DFT results

Fe3NiP4 in Pm
functional: r²SCAN
net magnetic moment μ: 0.2 μ_B/atom

Ba2SiTe4 in P21/m
functional: r2SCAN+rVV10
net magnetic moment μ: 0.0 μ_B/atom

Pd9Te4 in P21/c
functional: r²SCAN
net magnetic moment μ: 0.0 μ_B/atom

ZrNbTc in I4mm
functional: r²SCAN
net magnetic moment μ: 0.0 μ_B/atom

BaPdZn3 in Imma
functional: r²SCAN
net magnetic moment μ: 0.0 μ_B/atom

KBa2Nb3O9 in P-3m1
functional: r²SCAN
net magnetic moment μ: 0.0 μ_B/atom

Sr2PdO3 in C2/c
functional: r²SCAN
net magnetic moment μ: 0.0 μ_B/atom

CaAuCd in Pnma
functional: r²SCAN
net magnetic moment μ: 0.0 μ_B/atom

Zr8Al in I4/mmm
functional: r²SCAN
net magnetic moment μ: 0.0 μ_B/atom

SrMn2O(PO4)2 in C2
functional: r2SCAN+U
remark: the magnetic order is undecided
net magnetic moment μ: 0.6 μ_B/atom

Sb2Se2S in Pnma
functional: HSE06+D3
net magnetic moment μ: 0.0 μ_B/atom

Sc5Al4 in P63/mcm
functional: r²SCAN
remark: the magnetic order is undecided
net magnetic moment μ: 0.1 μ_B/atom

SrCa2Mg in Cmcm
functional: r²SCAN
net magnetic moment μ: 0.0 μ_B/atom

PtSnO4 in I41md
functional: HSE06
net magnetic moment μ: 0.0 μ_B/atom

BiNi2BP2O10 in P21/m
functional: r2SCAN+U
net magnetic moment μ: 0.0 μ_B/atom

Y2BiO2 in I4/mmm
functional: r2SCAN+rVV10
net magnetic moment μ: 0.0 μ_B/atom

BaCuO2 in P4/mmm
functional: r2SCAN+U
net magnetic moment μ: 0.0 μ_B/atom

Al2WO6 in P42/mnm
functional: r²SCAN
net magnetic moment μ: 0.0 μ_B/atom

Sr3TaSb3O in Pnma
functional: r2SCAN+rVV10
net magnetic moment μ: 0.0 μ_B/atom

CuSn2As3 in Cc
functional: r²SCAN
net magnetic moment μ: 0.0 μ_B/atom

BaPdSi2 in Pmmn
functional: r²SCAN
net magnetic moment μ: 0.0 μ_B/atom

PdIn4 in P4/nbm
functional: optB86b-vdW
net magnetic moment μ: 0.0 μ_B/atom

BaMgGe in P4/nmm
functional: r2SCAN+rVV10
net magnetic moment μ: 0.0 μ_B/atom

ZrNb2W in Fm-3m
functional: r²SCAN
net magnetic moment μ: 0.0 μ_B/atom